Crystal; Space group; Functional; Remark; Result
FeZn₂SbO₆; R3; r2SCAN+U; -; "n-type DOS effective mass 4.6 mₑ; effective density of states at the conduction band edge at 300 K 2.5e+20 cm^-3; energy of the next same-spin conduction band above the lowest conduction band 0.09 eV; effective mass of holes 3.4 mₑ; hole DOS effective mass 3.9 mₑ; valence band effective density of states Nv at 300 K 1.9e+20 cm^-3"
GaZr₂Ge; P2₁/m; r²SCAN; metallic, and in good metals electrons carry most of the heat; "B/G 1.58; speed of sound (longitudinal) 5.78 km/s; shear wave velocity 3.39 km/s; average sound speed v_avg 3.76 km/s; Debye temperature (ΘD) 420 K; κL,min 0.98 W/(m·K)"
Sr3Th2PuN6; C2/m; r²SCAN; -; atomic volume 17.7 Å^3/atom
In₄AuY₅; P4/mmm; r²SCAN; -; atomic volume 25.8 Å^3/atom
Pt₂PdBa₂; Immm; r²SCAN; -; "L* value 71; CIELAB a* -1; CIELAB b* 1; chroma (C*ab) 1"
TlMgRb₂Sb₂; Ibam; r2SCAN+rVV10; -; computed band gap 0.00 eV
Tl₂SeCl₆; Fm3̄m; r2SCAN+rVV10 shifted to the HSE06 gap; -; "direct absorption edge (α = 10 μm⁻¹) 3.36 eV; optical absorption coefficient for vertical transitions at a wavelength of 589 nm 0.00 per μm; limiting efficiency of a 0.5-micrometre-thick solar cell based on the direct absorption spectrum 2.2 %"
SnTiAg₂S₄; Pmn2₁; r²SCAN; -; "me* along c 0.97 mₑ; effective mass of electrons along the crystallographic a axis 1.0 mₑ; effective mass of electrons along the crystallographic b axis 10 mₑ"